SevenNet-l3i5 (machine-learned potential) predicts that CdSb2PbO6 in R3, #146 has a G_VRH of 9.23 GPa, an aggregate Young's modulus Y (VRH) of 25.38 GPa, an elastic stiffness constant C11 of 89.50 GPa, an elastic stiffness constant C12 of 55.91 GPa, an elastic stiffness constant C13 of 7.48 GPa and an elastic stiffness constant C33 of 37.33 GPa. PET-MAD-S 1.6 (machine-learned potential) predicts that KBaHgBi in F-43m has a G_VRH of 14.04 GPa, an aggregate Young's modulus Y (VRH) of 34.85 GPa, an elastic stiffness constant C11 of 40.35 GPa, an elastic stiffness constant C12 of 13.42 GPa, an elastic stiffness constant C44 of 14.44 GPa and a ν_VRH of 0.241. DFT (PBEsol) gives MgNb2O6 (magnesium niobium oxide) in C2/m, #12 a G_VRH of 46.70 GPa, an aggregate Young's modulus Y (VRH) of 123.0 GPa, a ν_VRH of 0.317, a polycrystalline P-wave velocity of 6.162 km/s and a polycrystalline transverse sound velocity of 3.192 km/s. PET-OMAD-S (machine-learned potential) predicts that SnSi9 (tin silicide) in I-4, #82 has a G_VRH of 44.11 GPa, an aggregate Young's modulus Y (VRH) of 112.0 GPa, an elastic stiffness constant C11 of 131.2 GPa, an elastic stiffness constant C12 of 51.28 GPa, an elastic stiffness constant C13 of 59.89 GPa and an elastic stiffness constant C33 of 123.9 GPa. DFT (PBEsol) gives LiSr2CuO4 in P4/mmm a G_VRH of 57.03 GPa, an aggregate Young's modulus Y (VRH) of 144.2 GPa, an elastic stiffness constant C11 of 240.2 GPa, an elastic stiffness constant C12 of 46.53 GPa and an elastic stiffness constant C13 of 41.33 GPa. rVV10 gives In3GaSe4 (indium gallium selenide) in R3m, #160 a G_VRH of 14.51 GPa, an aggregate Young's modulus Y (VRH) of 37.27 GPa, an elastic stiffness constant C11 of 64.71 GPa, an elastic stiffness constant C12 of 21.00 GPa, an elastic stiffness constant C13 of 14.97 GPa and an elastic stiffness constant C33 of 38.34 GPa. DFT (PBEsol) predicts that SrCaAu2P2 (strontium calcium gold phosphide) in P-3m1, #164 has a G_VRH of 42.66 GPa, an aggregate Young's modulus Y (VRH) of 107.8 GPa, an elastic stiffness constant C11 of 179.7 GPa, an elastic stiffness constant C12 of 74.68 GPa, an elastic stiffness constant C13 of 33.94 GPa and an elastic stiffness constant C33 of 92.45 GPa. PET-OMAD-S (machine-learned potential) gives Pt2CuGa in I4/mmm a G_VRH of 68.45 GPa, an aggregate Young's modulus Y (VRH) of 184.2 GPa, an elastic stiffness constant C11 of 277.1 GPa, an elastic stiffness constant C12 of 164.8 GPa, an elastic stiffness constant C13 of 165.2 GPa and an elastic stiffness constant C33 of 250.2 GPa. PET-OMat-S (machine-learned potential) gives Rb2HgTe (rubidium mercury telluride) in Fm-3m, #225 a G_VRH of 7.66 GPa, an aggregate Young's modulus Y (VRH) of 19.07 GPa, an elastic stiffness constant C11 of 20.43 GPa, an elastic stiffness constant C12 of 8.47 GPa, an elastic stiffness constant C44 of 9.04 GPa and a ν_VRH of 0.245. PET-OMAD-S (machine-learned potential) predicts that InAl3AsSb3 in R3m, #160 has a G_VRH of 24.92 GPa, an aggregate Young's modulus Y (VRH) of 64.16 GPa, an elastic stiffness constant C11 of 86.25 GPa, an elastic stiffness constant C12 of 32.22 GPa, an elastic stiffness constant C13 of 29.31 GPa and an elastic stiffness constant C33 of 98.71 GPa. DFT (r2SCAN) gives TaP2 (tantalum phosphide) in P-1, #2 a G_VRH of 122.8 GPa, an aggregate Young's modulus Y (VRH) of 297.6 GPa, an ω_max(Γ) of the simulation cell of 457.4 cm-1, a ν_VRH of 0.212, a polycrystalline P-wave velocity of 6.313 km/s and a polycrystalline transverse sound velocity of 3.815 km/s. DFT (PBEsol) predicts that Na2AgTlBr5Cl in P1 has a G_VRH of 6.65 GPa, an aggregate Young's modulus Y (VRH) of 18.41 GPa, an ω_max(Γ) of the simulation cell of 178.9 cm-1, a Na2AgTlCl6–Na2AgTlBr6 mixing energy (R3 endmembers as reference) of 1.975 meV/atom, a ν_VRH of 0.384 and a polycrystalline P-wave velocity of 2.750 km/s.